Computed values

Q: What does PBEsol give for Ti5WSb2 [P-4m2, #115] (remark: doubtful)?
A: The room-temperature resistivity is 130.7 micro-ohm cm.

Q: What does r²SCAN+D3(BJ) give for SbPSSe2 [Cm, #8] (remark: doubtful)?
A: The conduction-band effective mass is 0.26 mₑ.

Q: What does PET-OMat-S (machine-learned potential) give for Al2BN2P [Imm2, #44]?
A: The compression modulus is 171 GPa.

Q: What does GW (G0W0@r²SCAN) give for LaAuTe2 [Pnnm, #58]?
A: The calculated min. direct gap is 2.048 eV.

Q: What does MACE-MPA-0 (machine-learned potential) give for NiInSn [I4/mmm]?
A: The Hill shear modulus is 22.78 GPa, the aggregate Young's modulus Y (VRH) is 61.59 GPa, the elastic stiffness constant C11 is 107.2 GPa, the elastic stiffness constant C12 is 46.96 GPa, the elastic stiffness constant C13 is 42.45 GPa and the elastic stiffness constant C33 is 152.2 GPa.

Q: What does r2SCAN give for SrCuAgSiSSe3 [P1, #1] (remark: without LO-TO splitting)?
A: The maximum zone-center phonon frequency (no LO-TO splitting) is 491 cm⁻¹.

Q: What does rSCAN give for CaYPt2 [P4/mmm, #123] (-1.5% uniaxial strain along [001])?
A: The DOS within ~0.2 eV of EF is 0.405 states/eV per atom and the Fermi-surface average of vF is 7.387 10⁵ m/s.

Q: What does PET-MAD-S 1.6 (machine-learned potential) give for ZnCdGeSe4 [I-4, #82]?
A: The mean atomic volume is 26.6 Å³ per atom.

Q: What does mTASK give for Y2In3Ga3P8 [P3m1, #156]?
A: The orientationally averaged effective hole mass (harmonic average) is 0.379 mₑ.

Q: What does RPA@r²SCAN give for HfZr2C3 [P3m1, #156]?
A: The formation energy from the elements is -0.30 eV atom⁻¹.

Task: estimate the HSE06 result for InN [F-43m] (+2.4% biaxial strain in the (001) plane, other dimensions held).
Answer: calculated min. direct gap 0.242 eV
Experiment gives unstrained InN (zincblende, F-43m) a band gap of 0.61 eV (direct).

Task: estimate the PET-MAD-S 1.6 (machine-learned potential) result for Sc2InAlN4 [C2/m, #12] (-0.8% uniaxial strain along [100]).
Answer: min. optical phonon freq. at Γ (imag. as negative) 172.0 cm⁻¹

Task: estimate the PBEsol result for Ba4Tl3InSb4 [Cm, #8] (remark: doubtful).
Answer: conduction-band effective mass 0.45 mₑ

Task: estimate the OFR2 result for LaPdGe2Si [I4mm, #107] (+2% biaxial strain in the (100) plane).
Answer: DOS within ~0.2 eV of EF 0.256 states/eV per atom and mean in-plane stress (negative in compression) 2.517 GPa

Task: estimate the r2SCAN result for TiTaMoRh [F-43m, #216] (remark: doubtful).
Answer: DOS within ~0.2 eV of EF 0.424 states/eV per atom

Task: estimate the HSE06 result for Ga5BN6 [P3m1, #156].
Answer: conduction-band effective mass 0.24 mₑ

Task: estimate the r2SCAN result for AuSn [Fm-3m].
Answer: ρ_calc 11.38 g/cm^3, average nearest-neighbor distance ⟨dNN⟩ 2.845 Å, cell parameter a 5.691 Å and mean distance between the gold site and the 13 closest atoms 3.480 Å
Experiment gives AuSn (NiAs type, P63/mmc) a density of 11.6 g/cm³.

Q: What does r²SCAN+SOC give for SrCa2Bi2 [P-3m1, #164]?
A: The orientationally averaged effective hole mass (harmonic average) is 0.282 mₑ.

Task: estimate the rVV10 result for Sn3S2Se2Te2 [P3m1].
Answer: min. optical phonon freq. at Γ (imag. as negative) 18.17 cm⁻¹

Task: estimate the PBEsol result for Sr2Cu2HfSe5 [C2/m, #12].
Answer: cell parameter a 13.37 Å, b 3.982 Å, c 9.351 Å, ρ_calc 6.493 g/cm^3, average nearest-neighbor distance ⟨dNN⟩ 2.541 Å and β angle of the conventional unit cell 115.8 °

Q: What does LDA give for L12 TiCo3?
A: The min. optical phonon freq. at Γ (imag. as negative) is 193.5 cm⁻¹.

Q: What does r2SCAN give for CdAu2Al [P4/mmm, #123]?
A: The DOS within ~0.2 eV of EF is 0.247 states/eV per atom and the Fermi-surface average of vF is 12.32 10⁵ m/s.

Task: estimate the HSE06 result for NbRhNi [P6_3/mmc, #194].
Answer: formation energy from the elements -0.43 eV atom⁻¹

Q: What does r²SCAN+SOC give for Zr4GeC2As [P-6m2]?
A: The formation energy from the elements is -1.05 eV atom⁻¹.

Q: What does optB86b-vdW give for BiSeI [P63mc]?
A: The conduction-band effective mass is 0.68 mₑ.

Q: What does PBEsol give for KMg3ZnPAs2 [Pmm2, #25]?
A: The formation energy from the elements is -0.54 eV atom⁻¹.

Q: What does HSE06 give for ZnSiN2 [R3m]?
A: The calculated min. direct gap is 2.057 eV.

Q: What does PET-MAD-S 1.6 (machine-learned potential) give for Cd5SSeTe3 [R3m, #160]?
A: The Hill shear modulus is 14.04 GPa, the aggregate Young's modulus Y (VRH) is 37.92 GPa, the elastic stiffness constant C11 is 64.05 GPa, the elastic stiffness constant C12 is 31.43 GPa, the elastic stiffness constant C13 is 29.73 GPa and the elastic stiffness constant C33 is 71.94 GPa.

Task: estimate the BEEF-vdW result for zirconium disilicide [P2_1/m, #11].
Answer: DOS within ~0.4 eV of EF 0.291 states/eV per atom

Q: What does rMS-RPBEl give for Al3ZnIn2 [P4/mmm, #123]?
A: The mean atomic volume is 19.5 Å³ per atom.

Q: What does LDA give for Cd2PbSSeTe [I4mm, #107]?
A: The mean atomic volume is 24.0 Å³ per atom.

Q: What does HSE06 give for Rb3TlIn4Se4 [Cm, #8]?
A: The formation energy from the elements is -0.77 eV atom⁻¹.